Within r2SCAN+rVV10, the reaction HfH2* + Cl* + H2(g) → HfH3* + HCl(g) at a top Hf atom (originally bonded to 4 O and 3 Cl) on Cl-terminated (-111) surface of monoclinic HfO<sub>2</sub> with 9.2 Cl atoms per nm² (surface unit cell of 1.31 nm²) (remark: not checked against measurements; includes the strain of a crowded layer; may include a rearrangement of the surface) is found to have a ΔE<sub>rxn</sub> for the ligand-uptake step of 0.26 eV. Within scalar-relativistic MP2, the Mn + Pb system (two neutral atoms in free space) (lowest electronic state found, classical scattering, repulsive part of the potential, vs. center-of-mass energy) (remark: not checked against measurements) is found to have a MTCS at 100 eV of 4.92 Å² and a MTCS at 300 eV of 3.04 Å². Within optB88-vdW//rev-vdW-DF2, PF<sub>3</sub>* dissociation to PF<sub>2</sub>* + F* on the IrAl(110) surface exposing both Al and Ir (remark: the same calculation in rev-vdW-DF2 missed its lab check; no saddle, as the path falls straight to the products) is found to have an E<sub>max</sub>(proposed path) − E(adsorbed reactant) of 0.17 eV and a maximum energy along the proposed reaction path, relative to the gas-phase reactant of -1.75 eV. Within ωB97X-D3(BJ), gas-phase SiH<sub>4</sub> activation by W(CO)<sub>5</sub> through oxidative addition to yield WH(SiH<sub>3</sub>)(CO)<sub>5</sub> (remark: the bond is only partly broken in the product) is found to have a Hirshfeld atomic charge q(W) in the product of -0.01 e. An O atom (neighbours Zn at 1.94 Å (which has 4 O), In at 2.05 Å (6 O), Zn at 2.07 Å (6 O), Zn at 2.14 Å (5 O)) in amorphous InGaZnO_x (In/Ga/Zn molar ratio 1/3/2) (sample 2, generated by quenching, no defect introduced, smeared by 1 eV, energy axis anchored to the peak position measured for ZnO) was studied in LAK with a full core hole on r2SCAN geometries (remark: such values missed their lab check; a learned potential made the glass), where its photon energy at which the O K-edge absorption cross section first reaches 0.25 Mb equals 531.75 eV, its E<sub>centroid</sub> (O K-edge XAS, 528–548 eV) equals 538.43 eV, its photon energy of the 1st of 2 absorption maxima at the oxygen K edge equals 534.5 eV and its O K-edge absorption peak energy (2nd of 2 peaks) equals 539.2 eV. the removal of one hydrogen atom from a free CHF=CF molecule to leave C<sub>2</sub>F<sub>2</sub> (parent molecule: 1,2-difluorovinyl radical) was studied in r2SCAN-D4//ωB97X-D3(BJ) (remark: not checked against measurements), where its BDE at 0 K equals 3.00 eV. the Si–Br cleavage reaction of SiH<sub>3</sub>-Br with HF<sub>2</sub>⁻ in water (microsolvated by 3 extra waters, 1 mol/L etchant, associative route) was studied in ωB97M-V/C-PCM//B3LYP-D4 (remark: this method missed its lab check; rough, as its top isn't a saddle), where its maximum Gibbs energy rise from the reactants or any minimum to a later transition state at 25 °C equals 31.7 kJ mol⁻¹ and its log10 of the Eyring rate constant per bond (s⁻¹) at 25 °C and 1 M etchant equals 7.2. Within LC-ωPBE-D3(BJ)/SMD//B3LYP-D4, the hydrolysis of the Si–C bond of Si(OH)F<sub>2</sub>-CH<sub>3</sub> (a low-k organosilicate cluster model) in aqueous solution (+3 explicit H2O, pure H2O, associative, not the lowest path found) (remark: this method missed its lab check) is found to have a maximum Gibbs energy rise from the reactants or any minimum to a later transition state at 25 °C of 163.0 kJ mol⁻¹.